DFT results

crystal	space group	system	method	remark	result
Ba3MgTa2O9	P-3m1	Al on Mg's site, in the growth that favours it most	r2SCAN with HSE06 band edges	further charges may be stable	energy of formation for net charge +1 with the electron chemical potential at the VBM -3.91 eV
As$_{4}$In$_{2}$MgSn	I$\bar{4}$2m, #121	(001) surface plane, terminated by half a plane of In over 2 As, from the bulk band edges	HSE06	-	ionization energy 5.08 eV